Simulation summary

RPA@r2SCAN run on Ga2B2N2SbAs [Cm] finished: E_mix (ref. GaBNSb and GaBNAs, both P3m1) = 21.20 meV per atom